We ran HSE06 on Ag2Ni(BO3)2 (C2/m, No. 12) and found that its calculated lowest direct bandgap is 1.32 eV.
When Cr(BF4)2 (C2/m, No. 12) is calculated with HSE06, the calculated lowest direct bandgap is 4.27 eV.